When a Sc<sub>3</sub>Pd<sub>4</sub>In(110) slab (space group Im-3m) (slab: large) is calculated with the study of adsorption in BEEF-vdW (on RPBE's structures), the spread of the adsorption energy of H over BEEF-vdW's ensemble is 0.07 eV, the spread of the adsorption energy of O over BEEF-vdW's ensemble is 0.32 eV and the spread of the adsorption energy of H less that of O over BEEF-vdW's ensemble is 0.28 eV.

We ran the study of adsorption in BEEF-vdW (on RPBE's structures) on the (100) surface of Ni5IrIn3Pb3 (space group Pmm2) and found that its spread of the adsorption energy of H over BEEF-vdW's ensemble is 0.09 eV, its spread of the adsorption energy of S over BEEF-vdW's ensemble is 0.20 eV and its spread of the adsorption energy of H less that of S over BEEF-vdW's ensemble is 0.13 eV.

When a CaMgPd(101) slab (space group Pnma) is calculated with the study of adsorption in BEEF-vdW (on RPBE's structures), the spread of the adsorption energy of H over BEEF-vdW's ensemble is 0.16 eV, the spread of the adsorption energy of CO over BEEF-vdW's ensemble is 0.12 eV and the spread of the adsorption energy of H less that of CO over BEEF-vdW's ensemble is 0.22 eV.

We ran the study of adsorption in BEEF-vdW (on RPBE's structures) on a LuPt<sub>2</sub>Ge(130) slab (space group Cmcm) and found that its spread of the adsorption energy of H over BEEF-vdW's ensemble is 0.09 eV.

When a Mo<sub>5</sub>SiB<sub>2</sub>(001) slab (space group I4/mcm) is calculated with the study of adsorption in BEEF-vdW (on RPBE's structures), the spread of the adsorption energy of H over BEEF-vdW's ensemble is 0.08 eV, the spread of the adsorption energy of CO over BEEF-vdW's ensemble is 0.15 eV and the spread of the adsorption energy of H less that of CO over BEEF-vdW's ensemble is 0.12 eV.

We ran the study of adsorption in BEEF-vdW (on RPBE's structures) on a Pd<sub>5</sub>Bi<sub>2</sub>(20-1) slab (space group C2/m) (slab: large) and found that its spread of the adsorption energy of H over BEEF-vdW's ensemble is 0.11 eV, its spread of the adsorption energy of O over BEEF-vdW's ensemble is 0.24 eV and its spread of the adsorption energy of H less that of O over BEEF-vdW's ensemble is 0.25 eV.

We ran the study of adsorption in BEEF-vdW (on RPBE's structures) on the (100) surface of TaV3C (space group Pnma) and found that its spread of the adsorption energy of H over BEEF-vdW's ensemble is 0.06 eV.

When a Zr<sub>3</sub>Sn<sub>4</sub>Sb<sub>2</sub>(201) slab (space group C2) is calculated with the study of adsorption in BEEF-vdW (on RPBE's structures), the spread of the adsorption energy of H over BEEF-vdW's ensemble is 0.10 eV.

We ran the study of adsorption in BEEF-vdW (on RPBE's structures) on a TaTc(110) slab (space group Pm-3m) and found that its spread of the adsorption energy of H over BEEF-vdW's ensemble is 0.06 eV.

When a Fe<sub>5</sub>Ni<sub>7</sub>(113) slab (space group P4/mmm) (slab: large) is calculated with the study of adsorption in BEEF-vdW (on RPBE's structures), the spread of the adsorption energy of H over BEEF-vdW's ensemble is 0.07 eV, the spread of the adsorption energy of S over BEEF-vdW's ensemble is 0.14 eV and the spread of the adsorption energy of H less that of S over BEEF-vdW's ensemble is 0.13 eV.

We ran the study of adsorption in BEEF-vdW (on RPBE's structures) on a CrB-type TaB(010) slab (slab: large) and found that its spread of the adsorption energy of H over BEEF-vdW's ensemble is 0.08 eV.

When a Ti<sub>3</sub>Si<sub>2</sub>(211) slab (space group P4/mbm) is calculated with the study of adsorption in BEEF-vdW (on RPBE's structures), the spread of the adsorption energy of H over BEEF-vdW's ensemble is 0.07 eV, the spread of the adsorption energy of S over BEEF-vdW's ensemble is 0.13 eV and the spread of the adsorption energy of H less that of S over BEEF-vdW's ensemble is 0.12 eV.

We ran the study of adsorption in BEEF-vdW (on RPBE's structures) on a NiAuIn<sub>2</sub>(10-10) slab (space group P-3m1) and found that its spread of the adsorption energy of H over BEEF-vdW's ensemble is 0.10 eV, its spread of the adsorption energy of O over BEEF-vdW's ensemble is 0.31 eV and its spread of the adsorption energy of H less that of O over BEEF-vdW's ensemble is 0.31 eV.

We ran the study of adsorption in BEEF-vdW (on RPBE's structures) on a SrCu<sub>9</sub>Si<sub>4</sub>(001) slab (space group I4/mcm) (slab: large) and found that its spread of the adsorption energy of H over BEEF-vdW's ensemble is 0.11 eV, its spread of the adsorption energy of S over BEEF-vdW's ensemble is 0.13 eV and its spread of the adsorption energy of H less that of S over BEEF-vdW's ensemble is 0.21 eV.

We ran the study of adsorption in BEEF-vdW (on RPBE's structures) on a Nb<sub>3</sub>Te(110) slab (space group Pm-3n) and found that its spread of the adsorption energy of H over BEEF-vdW's ensemble is 0.06 eV, its spread of the adsorption energy of OH over BEEF-vdW's ensemble is 0.20 eV and its spread of the adsorption energy of H less that of OH over BEEF-vdW's ensemble is 0.14 eV.

When a shandite-type Rh<sub>3</sub>Pb<sub>2</sub>S<sub>2</sub>(0001) slab is calculated with the study of adsorption in BEEF-vdW (on RPBE's structures), the spread of the adsorption energy of H over BEEF-vdW's ensemble is 0.10 eV, the spread of the adsorption energy of S over BEEF-vdW's ensemble is 0.17 eV and the spread of the adsorption energy of H less that of S over BEEF-vdW's ensemble is 0.19 eV.

When a Zr<sub>5</sub>S<sub>2</sub>(510) slab (space group C2/c) is calculated with the study of adsorption in BEEF-vdW (on RPBE's structures), the spread of the adsorption energy of H over BEEF-vdW's ensemble is 0.11 eV.

When a Cu<sub>2</sub>GeS<sub>3</sub>(010) slab (space group Imm2) is calculated with the study of adsorption in BEEF-vdW (on RPBE's structures), the spread of the adsorption energy of H over BEEF-vdW's ensemble is 0.28 eV.

When the (11-2) surface of Co3AlSi5 (space group C2/c) is calculated with the study of adsorption in BEEF-vdW (on RPBE's structures), the spread of the adsorption energy of H over BEEF-vdW's ensemble is 0.07 eV, the spread of the adsorption energy of S over BEEF-vdW's ensemble is 0.11 eV and the spread of the adsorption energy of H less that of S over BEEF-vdW's ensemble is 0.13 eV.

When a SrMgSn(101) slab (space group Pnma) is calculated with the study of adsorption in BEEF-vdW (on RPBE's structures), the spread of the adsorption energy of H over BEEF-vdW's ensemble is 0.18 eV, the spread of the adsorption energy of CO over BEEF-vdW's ensemble is 0.25 eV and the spread of the adsorption energy of H less that of CO over BEEF-vdW's ensemble is 0.12 eV.

When a full-Heusler Co<sub>2</sub>FeAl(110) slab (slab: large) is calculated with the study of adsorption in BEEF-vdW (on RPBE's structures), the spread of the adsorption energy of H over BEEF-vdW's ensemble is 0.08 eV, the spread of the adsorption energy of S over BEEF-vdW's ensemble is 0.16 eV and the spread of the adsorption energy of H less that of S over BEEF-vdW's ensemble is 0.14 eV.

When a Zr<sub>2</sub>Ni<sub>3</sub>Si(0001) slab (space group P6<sub>3</sub>/mmc) is calculated with the study of adsorption in BEEF-vdW (on RPBE's structures), the spread of the adsorption energy of H over BEEF-vdW's ensemble is 0.06 eV.

When the (10-1) surface of ErMoB3 (space group P21/m) is calculated with the study of adsorption in BEEF-vdW (on RPBE's structures), the spread of the adsorption energy of H over BEEF-vdW's ensemble is 0.14 eV, the spread of the adsorption energy of CO over BEEF-vdW's ensemble is 0.41 eV and the spread of the adsorption energy of H less that of CO over BEEF-vdW's ensemble is 0.30 eV.

When a ZrPd<sub>5</sub>Si(001) slab (space group P4/mmm) is calculated with the study of adsorption in BEEF-vdW (on RPBE's structures), the spread of the adsorption energy of H over BEEF-vdW's ensemble is 0.07 eV, the spread of the adsorption energy of CO over BEEF-vdW's ensemble is 0.16 eV and the spread of the adsorption energy of H less that of CO over BEEF-vdW's ensemble is 0.14 eV.

When a filled skutterudite BaPt<sub>4</sub>Ge<sub>12</sub>(310) slab is calculated with the study of adsorption in BEEF-vdW (on RPBE's structures), the spread of the adsorption energy of H over BEEF-vdW's ensemble is 0.08 eV, the spread of the adsorption energy of CO over BEEF-vdW's ensemble is 0.14 eV and the spread of the adsorption energy of H less that of CO over BEEF-vdW's ensemble is 0.13 eV.

We ran the study of adsorption in BEEF-vdW (on RPBE's structures) on a Zr<sub>2</sub>NbSi<sub>2</sub>(001) slab (space group P4/mbm) (slab: large) and found that its spread of the adsorption energy of H over BEEF-vdW's ensemble is 0.10 eV.

When a Ba<sub>3</sub>Al<sub>2</sub>Si<sub>2</sub>(001) slab (space group Immm) is calculated with the study of adsorption in BEEF-vdW (on RPBE's structures), the spread of the adsorption energy of H over BEEF-vdW's ensemble is 0.19 eV, the spread of the adsorption energy of S over BEEF-vdW's ensemble is 0.18 eV and the spread of the adsorption energy of H less that of S over BEEF-vdW's ensemble is 0.13 eV.